Compound; Space group; System; Method; Remark; Result
Cu1 O6 Sn2 Zn1; R3; -; PBEsol; -; net spin moment 0.1 μB per atom
Sc5Rh4Cu; P4/mmm; +3% shear strain between [100] and [001]; optPBE-vdW; -; "density of states within about 0.2 eV of the Fermi energy 0.455 states/eV per atom; strain energy 2.400 meV/atom; shear stress component 1.536 GPa"
Be4 Hg1 S3 Se2; Imm2; -; PET-MAD-S 1.6 (machine-learned potential); -; "Voigt–Reuss–Hill shear modulus 46.27 GPa; Hill Young's modulus EH 116.1 GPa; Poisson's ratio (Hill) 0.255; longitudinal sound velocity vl (polycrystalline) 5.500 km s⁻¹; isotropic aggregate VS 3.154 km s⁻¹; Debye temperature (elastic) 401.6 K"
Br1 Er1 Se1; Pmmn; -; r²SCAN+D3(BJ); not the ground state; ΔEf -2.4 eV atom⁻¹
Al8 Nb1; I4/mmm; -; HSE06; -; ΔEf -0.1 eV atom⁻¹
Ag2 Mg2 Sb4 Sr3; P-3m1; -; r2SCAN; -; "hole eff. mass (directional harmonic avg.) 0.124 m₀; Voigt–Reuss–Hill shear modulus 29.84 GPa; Hill Young's modulus EH 73.37 GPa; elastic modulus C11 100.7 GPa; elastic modulus C12 34.36 GPa"
As3 Ga1 In3 Sb1; P4/mmm; -; WC; -; computed VBM–CBM gap 0.0 eV
alpha-MnMoO4-type CrVO₄; -; -; r2SCAN; -; "a-axis length 9.799 Å; b-axis length 8.842 Å; c-axis length 6.825 Å; density 3.932 g/cm^3; mean nearest-neighbour distance 1.748 Å; interaxial angle β in the conventional cell 107.5 deg"
TiSnS2Se2; Cm; -2.4% uniaxial strain along [010], other dimensions held; HISS; -; density of states within about 0.2 eV of the Fermi energy 0.108 states/eV per atom
Cu8 W1; I4/mmm; cell parameters taken from WNi₈; HSE12; -; computed VBM–CBM gap 0.0 eV
Ga4N2PAs; P3m1; P3m1 order with 10% unlike pairs; GAM; doubtful: it includes the strain energy of another functional's geometry; energy measured from that of the P3m1 ordering with an unlike-pair fraction of 40% -17.63 meV/atom
Ag1 Cu3 Hf2 S4 Se2; P1; -; LDA; -; CBM effective mass 1.09 m₀
Ag1 Ni8 Sn3; P-6m2; -; r2SCAN; doubtful: it includes the strain energy of another functional's geometry; ΔEf 0.0 eV atom⁻¹
Cd1 In1 Li1 Se3; Cm; (010) in-plane biaxial strain of +2%; PBEsol+D3(BJ); doubtful; hole eff. mass (directional harmonic avg.) 0.403 m₀
Cd1 Hg1 Se6 Zn4; P3m1; -; r2SCAN; -; mean atomic volume 25 Å3/atom
Lu3Cu3SeS5; P31m; +3% shear strain between [1-100] and [11-20]; PBEsol; -; "hole eff. mass (directional harmonic avg.) 0.382 m₀; strain energy 2.480 meV/atom; shear stress component 1.377 GPa"